Relaxed structures from a DFT study of an As dangling bond (backed by three Ga) near the interface of HfO2 on GaAs(110)

They can include metastable forms and reference structures, such as a clean host or a free molecule. Learned potentials proposed many of the starting structures, and made any amorphous part.

A reaction's end (As48Ga48H4Hf39O78), relaxed in HSE06:
217
Lattice="11.3358 0 0 0 12.0234 0 -0.0142 0.5917 27.5038" pbc="T T T"
As 7.051 0.111 -0.002
Ga 8.211 2.269 0.107
As 1.249 0.104 0.303
As 6.9 4.371 0.284
Ga 2.834 2.044 0.435
As 1.327 4.036 0.435
Ga 8.696 10.371 0.476
Ga 8.507 6.16 0.63
As 7.336 8.314 0.649
Ga 2.659 10.152 0.572
As 1.291 8.077 0.719
Ga 2.629 6.025 0.796
Ga 5.85 0.185 2.199
As 9.814 2.176 2.192
Ga 0.017 0.229 2.402
As 4.301 2.115 2.415
Ga 5.661 4.172 2.411
As 4.311 10.242 2.371
Ga 11.31 4.084 2.46
As 4.321 6.207 2.502
Ga 5.7 8.239 2.503
As 9.954 6.138 2.563
As 9.959 10.249 2.553
Ga 11.253 8.2 2.703
Ga 8.517 2.157 4.304
As 1.432 0.212 4.426
As 7.081 0.17 4.35
Ga 2.921 2.159 4.444
As 7.08 4.147 4.42
As 1.467 4.152 4.409
Ga 2.871 10.241 4.402
Ga 2.859 6.186 4.487
Ga 8.473 6.154 4.506
As 7.106 8.196 4.496
Ga 8.499 10.221 4.506
As 1.472 8.209 4.554
As 9.929 2.182 6.338
Ga 5.692 0.174 6.374
Ga 0.031 4.175 6.398
Ga 5.685 4.17 6.447
As 4.255 10.21 6.43
Ga 0.022 0.19 6.453
As 4.275 2.167 6.476
As 4.281 6.183 6.486
As 9.939 6.18 6.466
Ga 0.019 8.193 6.53
Ga 5.674 8.206 6.478
As 9.948 10.2 6.488
Ga 8.517 2.184 8.355
As 1.461 4.189 8.384
Ga 2.837 10.215 8.447
As 7.118 12.186 8.367
As 1.41 0.182 8.491
Ga 2.847 2.166 8.474
As 7.093 4.181 8.453
Ga 2.871 6.192 8.499
Ga 8.512 6.188 8.462
As 1.45 8.185 8.512
As 7.098 8.205 8.473
Ga 8.547 10.19 8.502
As 9.978 2.206 10.335
Ga 5.678 12.192 10.344
Ga 0.066 4.202 10.37
Ga 5.631 4.179 10.444
As 4.242 2.156 10.487
As 4.265 6.211 10.525
As 9.934 6.175 10.455
Ga 0.058 8.144 10.533
Ga 5.651 8.239 10.457
As 4.202 10.221 10.471
As 10 10.161 10.511
Ga 0.023 12.211 10.546
As 7.287 12.186 12.205
Ga 8.497 2.284 12.252
As 1.527 4.174 12.333
As 7.029 4.197 12.443
Ga 8.386 6.217 12.361
As 7.026 8.234 12.459
Ga 8.575 10.122 12.5
Ga 2.74 10.214 12.498
Ga 2.91 2.133 12.585
As 1.459 8.117 12.572
As 1.365 12.236 12.644
Ga 2.975 6.147 12.653
Ga 5.684 12.104 13.932
As 10.018 2.346 14.201
Ga -0.005 4.503 14.154
As 9.675 6.247 14.408
Ga 11.184 8.201 14.421
As 4.162 10.238 14.411
Ga 5.694 4.164 14.533
Ga 5.648 8.251 14.513
As 4.35 2.062 14.562
Ga 11.126 12.238 14.631
As 9.799 10.199 14.68
As 4.297 6.188 14.756
H 8.973 2.409 15.295
O 1.154 5.058 15.44
O 6.477 11.694 15.604
H 6.606 8.472 15.732
O 7.017 4.135 15.966
O 0.403 8.029 16.317
O 0.081 0.743 16.515
Hf 4.369 11.951 16.616
Hf 8.325 5.624 16.736
Hf 1.569 6.268 16.827
O 8.66 7.901 17.214
O 9.057 3.826 17.311
Hf 10.235 9.075 17.331
O 6.532 6.309 17.439
Hf 7.227 11.621 17.389
O 3.079 1.214 17.468
O 5.858 1.207 17.472
O 2.735 10.778 17.483
Hf 10.388 2.343 17.648
Hf 6.923 2.878 17.629
O 3.239 7.505 17.635
O 8.532 1.321 17.701
O 2.894 4.934 17.71
O 5.367 10.529 17.773
O 8.973 10.666 17.815
O 5.093 3.796 17.866
Hf 4.637 5.956 18.014
O 0.244 5.564 18.06
Hf 1.299 12.218 18.061
O 1.08 2.48 18.209
Hf 3.207 3.04 18.388
Hf 3.701 9.316 18.475
O 8.72 5.964 18.739
O 0.057 10.44 18.675
Hf 7.423 7.577 18.927
O 10.817 0.955 19.132
O 10.629 7.959 19.059
O 5.277 7.764 19.232
O 7.256 11.799 19.492
Hf 10.547 5.95 19.646
Hf 9.328 11.716 19.595
O 7.155 3.231 19.666
O 10.418 3.477 19.677
O 2.151 9.094 19.865
O 7.674 9.283 19.879
O 1.936 0.695 19.987
O 4.338 2.158 20.048
O 4.909 5.243 19.989
O 2.249 3.765 20.053
O 4.209 10.369 20.217
Hf 0.719 2.426 20.436
Hf 0.16 9.177 20.374
Hf 6.278 10.49 20.652
O 7.247 6.827 20.826
Hf 8.776 3.405 20.932
O 8.939 1.264 20.976
Hf 5.526 3.467 20.973
O 0.667 6.385 21.051
O 10.12 10.615 21.083
Hf 3.492 0.603 21.246
O 9.4 5.297 21.229
Hf 5.259 6.816 21.254
O 3.288 7.077 21.452
Hf 2.267 5.17 21.567
O 5.422 12.114 21.615
O 10.054 8.059 21.683
Hf 3.119 9.173 21.742
O 5.284 8.837 21.883
O 0.162 1.295 22.086
O 0.901 3.699 22.118
O 7.216 4.338 22.119
O 1.139 8.926 22.229
O 4.104 4.278 22.251
O 7.525 10.854 22.344
O 2.892 1.871 22.596
Hf 8.17 6.265 22.582
O 3.055 11.069 22.562
O 5.927 2.322 22.716
Hf 9.195 9.584 22.741
Hf 9.669 0.907 22.869
O 9.314 2.996 22.856
Hf 0.196 7.254 23.061
O 5.873 6.516 23.178
O 7.742 8.273 23.335
O 1.776 5.902 23.384
Hf 6.257 12.277 23.407
O 9.982 6.066 23.62
Hf 0.954 2.414 23.745
O 10.027 11.151 23.797
Hf 5.804 8.654 23.913
O 3.529 8.849 23.948
O 7.909 1.143 24.044
Hf 4.222 3.042 23.969
Hf 7.594 3.186 24.012
O 10.252 8.607 24.181
O 5.538 10.608 24.305
O 4.59 0.954 24.488
O 7.808 5.324 24.479
O 10.72 1.449 24.611
Hf 3.417 11.378 24.555
O 1.719 12.434 24.669
O 2.422 3.223 24.839
O 4.004 5.043 24.79
O 0.181 4.236 24.898
O 5.918 3.541 25.016
Hf 5.814 5.686 25.194
O 0.879 7.285 25.167
Hf 2.028 5.255 25.288
O 0.953 9.874 25.338
Hf 9.812 5.094 25.376
Hf 11.304 11.672 25.398
O 5.689 7.625 25.558
Hf 2.544 8.542 25.672
O 8.812 3.38 25.787
Hf 10.73 8.576 26.084
O 3.412 10.317 26.312
O 3.105 6.773 26.42
O 9.737 6.785 26.568
O 10.008 10.432 26.598
H 3.886 2.613 26.788
H 6.423 8.853 26.958

A reaction's end (As48Ga48H4Hf39O78), relaxed in HSE06:
217
Lattice="11.3358 0 0 0 12.0234 0 -0.0142 0.5917 27.5038" pbc="T T T"
Ga 8.259 2.425 0.135
As 7.118 8.322 0.17
As 1.252 0.103 0.294
As 6.896 4.445 0.292
As 7.308 0.16 0.393
Ga 2.823 2.042 0.435
As 1.324 4.031 0.439
Ga 8.718 10.068 0.529
Ga 8.447 6.33 0.593
Ga 2.665 10.156 0.569
As 1.307 8.073 0.725
Ga 2.639 6.011 0.811
As 9.819 2.192 2.207
Ga 5.845 8.25 2.285
Ga 0.022 0.232 2.387
Ga 5.727 0.194 2.373
As 4.27 2.163 2.431
Ga 11.296 4.123 2.448
Ga 5.657 4.207 2.414
As 4.321 10.195 2.364
As 9.927 6.166 2.52
As 4.353 6.257 2.484
As 9.981 10.248 2.577
Ga 11.268 8.192 2.712
Ga 8.511 2.18 4.317
As 1.435 0.217 4.415
As 7.098 0.176 4.402
As 1.458 4.187 4.399
As 7.082 4.168 4.417
As 7.094 8.201 4.416
Ga 2.878 10.238 4.396
Ga 2.893 2.186 4.457
Ga 2.886 6.207 4.469
Ga 8.481 6.179 4.484
Ga 8.5 10.201 4.511
As 1.481 8.212 4.563
As 9.938 2.194 6.337
Ga 0.025 0.195 6.445
Ga 5.685 0.186 6.403
Ga 0.031 4.197 6.394
Ga 5.689 4.181 6.445
Ga 5.682 8.214 6.424
As 4.258 10.217 6.425
As 4.271 2.182 6.476
As 4.288 6.193 6.478
As 9.934 6.193 6.456
Ga 0.021 8.2 6.532
As 9.949 10.207 6.49
Ga 8.522 2.194 8.354
As 1.462 4.2 8.38
As 7.094 8.214 8.441
Ga 2.84 10.22 8.444
As 7.122 12.196 8.381
As 1.412 0.189 8.485
Ga 2.846 2.176 8.476
As 7.096 4.188 8.45
Ga 2.875 6.202 8.492
Ga 8.51 6.2 8.453
As 1.452 8.192 8.513
Ga 8.547 10.195 8.502
As 9.982 2.213 10.332
Ga 0.067 4.212 10.366
Ga 5.634 4.185 10.442
As 9.932 6.183 10.448
Ga 5.653 8.245 10.434
Ga 5.679 12.2 10.354
As 4.242 2.163 10.488
As 4.268 6.218 10.518
Ga 0.058 8.15 10.533
As 4.204 10.227 10.468
As 10 10.167 10.509
Ga 0.026 12.216 10.541
Ga 8.5 2.289 12.25
As 7.289 12.192 12.211
As 1.528 4.181 12.33
As 7.031 4.202 12.441
Ga 8.387 6.223 12.355
As 7.026 8.238 12.442
Ga 8.576 10.125 12.499
Ga 2.742 10.218 12.496
Ga 2.909 2.139 12.586
Ga 2.978 6.153 12.647
As 1.459 8.122 12.571
As 1.366 12.239 12.641
Ga 5.683 12.109 13.935
As 10.023 2.35 14.198
Ga -0.004 4.508 14.151
As 9.673 6.25 14.405
Ga 11.185 8.203 14.422
As 4.165 10.239 14.409
Ga 5.694 4.167 14.531
Ga 5.652 8.252 14.5
As 4.348 2.066 14.564
Ga 11.125 12.239 14.629
As 4.297 6.192 14.75
As 9.798 10.199 14.679
H 8.976 2.414 15.29
O 1.153 5.061 15.44
O 6.474 11.696 15.607
H 6.62 8.467 15.711
O 7.015 4.136 15.966
O 0.404 8.028 16.318
O 0.079 0.74 16.513
Hf 4.37 11.948 16.619
Hf 8.326 5.623 16.734
Hf 1.57 6.266 16.83
O 8.66 7.899 17.213
O 9.06 3.827 17.307
Hf 10.236 9.073 17.333
O 6.531 6.31 17.44
Hf 7.231 11.624 17.39
O 3.077 1.211 17.467
O 5.856 1.207 17.476
O 2.735 10.775 17.484
Hf 10.385 2.34 17.648
Hf 6.923 2.877 17.628
O 3.243 7.499 17.638
O 8.527 1.324 17.691
O 2.897 4.931 17.708
O 5.369 10.528 17.774
O 8.977 10.667 17.815
O 5.094 3.797 17.873
Hf 4.64 5.952 18.021
O 0.247 5.56 18.064
Hf 1.296 12.213 18.059
O 1.076 2.474 18.209
Hf 3.204 3.037 18.386
Hf 3.702 9.312 18.475
O 8.721 5.96 18.738
O 0.058 10.435 18.678
Hf 7.428 7.574 18.927
O 10.811 0.948 19.131
O 10.627 7.953 19.059
O 5.283 7.766 19.239
O 7.26 11.794 19.492
Hf 10.547 5.944 19.649
Hf 9.33 11.704 19.606
O 7.16 3.227 19.666
O 10.414 3.468 19.678
O 2.153 9.088 19.863
O 7.686 9.281 19.877
O 1.932 0.692 19.986
O 4.337 2.16 20.044
O 4.912 5.247 19.997
O 2.245 3.76 20.05
O 4.216 10.351 20.217
Hf 0.716 2.419 20.438
Hf 0.163 9.168 20.374
Hf 6.282 10.478 20.647
O 7.256 6.828 20.828
Hf 8.777 3.394 20.938
O 8.937 1.253 20.988
Hf 5.526 3.467 20.97
O 0.672 6.38 21.048
O 10.126 10.605 21.09
Hf 3.491 0.603 21.238
O 9.402 5.286 21.231
Hf 5.268 6.823 21.262
O 3.296 7.073 21.464
Hf 2.271 5.163 21.567
O 5.423 12.113 21.593
O 10.053 8.049 21.684
Hf 3.123 9.171 21.744
O 5.292 8.837 21.906
O 0.155 1.289 22.09
O 0.905 3.688 22.119
O 7.218 4.327 22.121
O 1.141 8.919 22.224
O 4.103 4.265 22.251
O 7.529 10.85 22.34
O 3.051 11.074 22.544
O 2.896 1.864 22.596
Hf 8.172 6.26 22.586
O 5.93 2.316 22.714
Hf 9.198 9.573 22.749
Hf 9.666 0.898 22.884
O 9.309 2.985 22.868
Hf 0.205 7.249 23.058
O 5.9 6.503 23.172
O 1.776 5.887 23.381
O 7.748 8.266 23.36
Hf 6.256 12.272 23.383
O 9.985 6.065 23.62
Hf 0.952 2.403 23.75
O 10.023 11.142 23.809
Hf 5.812 8.658 23.942
O 3.519 8.894 23.948
Hf 4.216 3.024 23.969
Hf 7.585 3.18 24.011
O 7.896 1.133 24.07
O 10.275 8.604 24.176
O 5.544 10.617 24.304
O 4.598 0.938 24.494
O 7.811 5.308 24.482
Hf 3.413 11.353 24.544
O 10.722 1.436 24.62
O 1.724 12.426 24.662
O 2.42 3.204 24.849
O 3.999 5.022 24.78
O 0.178 4.228 24.9
O 5.914 3.517 25.027
Hf 5.801 5.674 25.185
O 0.905 7.283 25.157
Hf 2.025 5.245 25.288
O 0.987 9.866 25.336
Hf 9.812 5.098 25.374
Hf 11.317 11.65 25.4
O 5.533 7.587 25.53
Hf 2.58 8.53 25.688
O 8.814 3.374 25.809
Hf 10.758 8.551 26.079
O 3.426 10.322 26.319
O 3.082 6.737 26.431
O 9.765 6.775 26.557
O 10.052 10.408 26.613
H 6.336 12.566 26.747
H 3.895 2.604 26.806

A reaction's end (As48Ga48H4Hf39O78), relaxed in r2SCAN:
217
Lattice="11.3358 0 0 0 12.0234 0 -0.0142 0.5917 27.5038" pbc="T T T"
As 7.067 0.047 0.004
Ga 8.312 2.118 0.112
As 7.136 8.303 0.19
As 1.273 0.102 0.304
Ga 2.845 2.05 0.444
As 1.331 4.027 0.438
Ga 8.627 10.199 0.506
Ga 8.52 6.404 0.636
Ga 2.687 10.151 0.583
As 7.182 4.287 0.67
As 1.316 8.071 0.722
Ga 2.641 6.007 0.81
Ga 5.863 0.157 2.2
As 9.851 2.154 2.224
Ga 5.851 8.232 2.293
Ga 0.041 0.19 2.404
As 4.302 2.082 2.438
As 4.357 10.196 2.357
Ga 11.322 4.086 2.458
As 4.37 6.226 2.48
As 9.968 10.228 2.542
Ga 5.613 4.143 2.595
As 9.968 6.141 2.56
Ga 11.279 8.197 2.71
Ga 8.529 2.128 4.329
As 7.099 0.145 4.354
As 1.454 0.178 4.428
As 1.487 4.15 4.404
As 7.111 8.186 4.422
Ga 2.916 10.216 4.39
Ga 2.916 2.138 4.458
As 7.118 4.135 4.506
Ga 2.896 6.183 4.47
Ga 8.493 6.168 4.507
Ga 8.522 10.193 4.496
As 1.501 8.197 4.556
As 9.959 2.168 6.346
Ga 5.71 0.162 6.375
Ga 0.051 4.171 6.395
Ga 5.702 8.194 6.429
As 4.28 10.195 6.428
Ga 0.042 0.166 6.453
As 4.289 2.155 6.481
Ga 5.696 4.158 6.499
As 4.301 6.175 6.484
As 9.959 6.173 6.467
Ga 0.043 8.183 6.529
As 9.963 10.184 6.487
Ga 8.538 2.173 8.361
As 1.478 4.182 8.384
As 7.11 8.195 8.448
Ga 2.859 10.203 8.444
As 7.136 12.177 8.368
Ga 2.86 2.155 8.476
As 7.116 4.171 8.482
Ga 2.887 6.187 8.497
Ga 8.529 6.184 8.462
As 1.467 8.177 8.516
Ga 8.561 10.177 8.496
As 1.429 12.192 8.491
As 9.995 2.198 10.341
Ga 5.693 12.187 10.343
Ga 0.08 4.197 10.367
Ga 5.667 8.23 10.438
As 4.255 2.15 10.488
Ga 5.645 4.173 10.46
As 4.278 6.205 10.527
As 9.948 6.171 10.456
Ga 0.07 8.141 10.533
As 4.221 10.213 10.467
As 10.01 10.156 10.51
Ga 0.038 12.201 10.542
As 7.288 12.187 12.214
Ga 8.512 2.276 12.256
As 1.536 4.172 12.334
As 7.047 4.192 12.45
Ga 8.398 6.215 12.36
As 7.037 8.231 12.447
Ga 8.58 10.124 12.494
Ga 2.757 10.209 12.495
Ga 2.918 2.13 12.582
As 1.469 8.117 12.575
As 1.379 12.228 12.641
Ga 2.983 6.147 12.658
Ga 5.679 12.109 13.936
Ga -0.003 4.503 14.147
As 10.031 2.341 14.209
As 9.679 6.246 14.412
Ga 11.184 8.203 14.416
As 4.167 10.232 14.417
Ga 5.7 4.164 14.524
Ga 5.668 8.255 14.505
As 4.346 2.07 14.569
Ga 11.133 12.228 14.625
As 9.797 10.198 14.68
As 4.318 6.191 14.76
H 8.978 2.396 15.296
O 1.172 5.078 15.417
O 6.495 11.702 15.598
H 6.624 8.488 15.717
O 7.023 4.139 15.959
O 0.407 8.036 16.319
O 0.074 0.727 16.517
Hf 4.365 11.955 16.616
Hf 8.328 5.628 16.727
Hf 1.557 6.273 16.824
O 8.662 7.922 17.202
O 9.067 3.84 17.307
Hf 10.243 9.092 17.324
O 6.53 6.327 17.427
Hf 7.231 11.636 17.387
O 3.076 1.21 17.477
O 5.846 1.218 17.471
O 2.722 10.773 17.472
Hf 10.381 2.345 17.644
Hf 6.919 2.887 17.624
O 3.233 7.51 17.63
O 8.519 1.335 17.684
O 2.88 4.936 17.707
O 5.084 3.805 17.846
O 5.367 10.537 17.777
O 8.976 10.681 17.819
O 0.222 5.541 18.034
Hf 4.631 5.958 17.984
Hf 1.287 12.209 18.061
O 1.07 2.481 18.204
Hf 3.199 3.043 18.386
Hf 3.691 9.324 18.472
O 8.714 5.975 18.734
O 0.065 10.432 18.678
Hf 7.435 7.604 18.908
O 10.614 7.951 19.049
O 10.797 0.949 19.136
O 5.279 7.799 19.222
O 7.245 11.826 19.495
Hf 10.542 5.94 19.632
Hf 9.316 11.708 19.615
O 7.151 3.246 19.662
O 10.405 3.473 19.677
O 2.143 9.085 19.86
O 7.682 9.309 19.879
O 1.918 0.692 19.989
O 4.335 2.17 20.043
O 2.233 3.77 20.049
O 4.903 5.258 19.971
O 4.19 10.394 20.215
Hf 0.707 2.424 20.444
Hf 0.151 9.159 20.37
Hf 6.266 10.511 20.646
O 7.257 6.848 20.809
Hf 8.768 3.4 20.941
O 8.919 1.264 20.991
Hf 5.518 3.483 20.973
O 0.663 6.415 21.025
O 10.117 10.601 21.091
Hf 3.48 0.608 21.238
O 9.407 5.291 21.225
Hf 5.253 6.862 21.191
O 3.285 7.088 21.461
Hf 2.252 5.183 21.556
O 5.414 12.132 21.616
O 10.013 8.037 21.693
Hf 3.104 9.191 21.748
O 5.283 8.87 21.887
O 0.137 1.295 22.096
O 0.874 3.709 22.114
O 7.211 4.355 22.125
O 4.078 4.268 22.231
O 1.12 8.936 22.23
O 7.514 10.866 22.355
O 2.868 1.88 22.581
Hf 8.186 6.279 22.559
O 3.033 11.085 22.563
O 5.92 2.336 22.721
Hf 9.18 9.583 22.753
Hf 9.645 0.905 22.888
O 9.299 3.006 22.876
O 5.859 6.518 23.118
Hf 0.187 7.264 23.067
O 1.738 5.891 23.37
O 7.722 8.272 23.351
Hf 6.237 12.296 23.414
O 9.982 6.062 23.621
Hf 0.915 2.426 23.757
O 10.016 11.151 23.809
Hf 5.792 8.71 23.921
O 3.51 8.863 23.928
Hf 4.184 3.037 23.957
Hf 7.574 3.196 24.027
O 7.888 1.155 24.071
O 10.25 8.611 24.187
O 5.507 10.639 24.313
O 4.561 0.972 24.491
O 7.795 5.35 24.485
O 10.688 1.457 24.635
Hf 3.38 11.39 24.562
O 3.945 5.062 24.706
O 1.699 12.466 24.662
O 2.396 3.216 24.851
O 0.149 4.232 24.908
O 5.882 3.585 25.016
Hf 5.749 5.736 24.999
O 0.892 7.292 25.157
Hf 1.994 5.263 25.288
O 0.98 9.887 25.324
Hf 9.788 5.111 25.387
Hf 11.294 11.671 25.414
O 5.534 7.607 25.507
Hf 2.574 8.536 25.679
O 8.774 3.393 25.816
Hf 10.747 8.588 26.093
O 3.422 10.321 26.312
O 3.085 6.741 26.422
O 9.765 6.79 26.573
O 10.044 10.432 26.613
H 3.897 2.653 26.8
H 6.046 5.103 27.136

A reaction's end (As48Ga48H4Hf39O78), relaxed in r2SCAN:
217
Lattice="11.3358 0 0 0 12.0234 0 -0.0142 0.5917 27.5038" pbc="T T T"
As 6.943 0.274 0.08
Ga 8.159 2.416 0.14
As 7.095 8.348 0.163
As 1.26 0.11 0.285
As 6.874 4.485 0.295
Ga 2.819 2.065 0.444
As 1.305 4.044 0.433
Ga 8.436 6.341 0.591
Ga 8.864 9.834 0.617
Ga 2.674 10.158 0.578
As 1.31 8.079 0.723
H 8.232 11.691 0.73
Ga 2.632 6.014 0.819
As 9.79 2.2 2.19
Ga 5.742 0.261 2.289
Ga 5.816 8.281 2.304
Ga 0.031 0.275 2.373
As 4.245 2.193 2.449
Ga 11.276 4.12 2.444
Ga 5.641 4.229 2.42
As 4.324 10.243 2.369
As 9.916 6.175 2.521
As 4.34 6.277 2.493
As 10.038 10.256 2.643
Ga 11.301 8.168 2.726
Ga 8.507 2.184 4.311
As 1.427 0.234 4.416
As 7.08 0.191 4.362
As 1.439 4.204 4.401
As 7.076 4.175 4.417
As 7.087 8.209 4.419
Ga 2.878 10.257 4.392
Ga 2.877 2.209 4.469
Ga 2.881 6.214 4.482
Ga 8.473 6.185 4.487
Ga 8.476 10.217 4.523
As 1.49 8.223 4.584
As 9.928 2.205 6.337
Ga 0.016 0.209 6.446
Ga 5.683 0.196 6.381
Ga 0.02 4.209 6.397
Ga 5.687 4.188 6.447
Ga 5.673 8.226 6.428
As 4.252 10.23 6.424
As 4.266 2.192 6.477
As 4.286 6.199 6.486
As 9.925 6.205 6.46
Ga 0.009 8.212 6.539
As 9.938 10.221 6.495
As 7.112 0.182 8.371
Ga 8.516 2.201 8.356
As 1.456 4.207 8.381
As 7.087 8.223 8.444
Ga 2.835 10.229 8.444
As 1.408 0.197 8.483
Ga 2.842 2.184 8.476
As 7.091 4.195 8.452
Ga 2.868 6.209 8.496
Ga 8.503 6.209 8.458
As 1.446 8.201 8.516
Ga 8.538 10.206 8.507
As 9.976 2.217 10.334
Ga 5.673 12.206 10.348
Ga 0.061 4.215 10.367
Ga 5.63 4.191 10.444
Ga 5.648 8.249 10.439
As 4.237 2.17 10.489
As 4.262 6.222 10.521
As 9.928 6.189 10.45
Ga 0.052 8.157 10.536
As 4.2 10.232 10.467
As 9.993 10.174 10.513
Ga 0.022 12.221 10.54
As 7.275 12.197 12.214
Ga 8.497 2.288 12.253
As 1.519 4.184 12.333
As 7.03 4.203 12.44
Ga 8.384 6.225 12.36
As 7.023 8.241 12.445
Ga 8.568 10.133 12.502
Ga 2.74 10.221 12.496
Ga 2.906 2.144 12.589
As 1.456 8.126 12.573
As 1.365 12.242 12.639
Ga 2.972 6.155 12.652
Ga 5.671 12.117 13.94
As 10.015 2.34 14.206
Ga 11.32 4.5 14.153
As 9.667 6.246 14.411
Ga 11.178 8.199 14.421
As 4.159 10.238 14.412
Ga 5.692 4.17 14.528
Ga 5.65 8.253 14.504
As 4.337 2.076 14.575
Ga 11.122 12.229 14.63
As 9.79 10.195 14.685
As 4.297 6.193 14.754
H 8.959 2.398 15.29
O 1.158 5.054 15.432
O 6.493 11.695 15.597
H 6.611 8.477 15.714
O 7.023 4.135 15.959
O 0.407 8.019 16.319
O 0.082 0.723 16.516
Hf 4.375 11.936 16.621
Hf 8.329 5.623 16.737
Hf 1.567 6.256 16.83
O 8.664 7.902 17.218
O 9.072 3.829 17.307
Hf 10.245 9.071 17.333
O 6.531 6.312 17.436
Hf 7.242 11.624 17.385
O 3.084 1.195 17.475
O 5.858 1.206 17.474
O 2.738 10.758 17.482
Hf 6.93 2.876 17.623
O 3.243 7.494 17.638
O 8.531 1.322 17.687
Hf 10.392 2.337 17.65
O 2.894 4.923 17.714
O 5.381 10.519 17.773
O 8.986 10.667 17.82
O 5.099 3.793 17.861
Hf 4.642 5.949 18.021
O 0.237 5.533 18.052
Hf 1.297 12.194 18.061
O 1.082 2.467 18.208
Hf 3.214 3.026 18.385
Hf 3.713 9.302 18.478
O 8.719 5.958 18.747
O 0.075 10.422 18.677
Hf 7.43 7.58 18.935
O 10.809 0.935 19.137
O 10.636 7.94 19.054
O 5.289 7.773 19.243
O 7.254 11.798 19.494
Hf 10.549 5.933 19.646
Hf 9.327 11.694 19.617
O 7.169 3.226 19.663
O 10.419 3.46 19.68
O 2.161 9.072 19.862
O 7.712 9.285 19.893
O 1.933 0.672 19.989
O 4.351 2.146 20.041
O 4.924 5.239 19.991
O 2.257 3.744 20.054
O 4.217 10.363 20.22
Hf 0.722 2.406 20.444
Hf 0.172 9.155 20.372
Hf 6.287 10.48 20.654
O 7.264 6.828 20.834
Hf 8.785 3.387 20.945
O 8.932 1.246 20.992
Hf 5.537 3.456 20.969
O 0.681 6.383 21.039
O 10.141 10.599 21.097
Hf 3.496 0.59 21.24
O 9.417 5.278 21.238
Hf 5.272 6.807 21.273
O 3.298 7.065 21.462
Hf 2.277 5.157 21.558
O 5.431 12.106 21.613
O 10.047 8.028 21.683
Hf 3.132 9.165 21.744
O 5.303 8.831 21.901
O 0.158 1.274 22.095
O 0.893 3.689 22.115
O 7.225 4.33 22.126
O 4.111 4.269 22.245
O 1.146 8.912 22.229
O 7.543 10.851 22.349
O 2.894 1.865 22.583
Hf 8.188 6.257 22.589
O 3.051 11.063 22.559
O 5.934 2.312 22.715
Hf 9.205 9.564 22.748
Hf 9.665 0.883 22.888
O 9.326 2.982 22.877
Hf 0.216 7.234 23.052
O 5.896 6.499 23.182
O 1.781 5.867 23.378
O 7.758 8.259 23.37
Hf 6.259 12.27 23.407
O 10.002 6.049 23.627
Hf 0.94 2.41 23.755
O 10.032 11.126 23.823
Hf 5.818 8.653 23.941
O 3.53 8.85 23.935
Hf 4.22 3.026 23.962
Hf 7.593 3.179 24.02
O 7.907 1.132 24.07
O 10.291 8.593 24.172
O 5.533 10.606 24.301
O 4.587 0.944 24.497
O 7.814 5.318 24.491
O 10.719 1.428 24.631
Hf 3.413 11.356 24.555
O 1.726 12.435 24.664
O 4.001 5.025 24.774
O 2.426 3.192 24.851
O 0.18 4.207 24.898
O 5.914 3.516 25.033
Hf 5.804 5.677 25.194
O 0.927 7.265 25.159
Hf 2.033 5.237 25.292
O 1.02 9.861 25.319
Hf 9.815 5.08 25.387
Hf -0.003 11.642 25.4
O 5.528 7.596 25.544
Hf 2.617 8.52 25.685
O 8.801 3.374 25.812
Hf 10.792 8.515 26.066
O 3.446 10.311 26.327
O 3.1 6.725 26.443
O 9.766 6.772 26.561
O 10.084 10.368 26.639
H 3.897 2.63 26.826
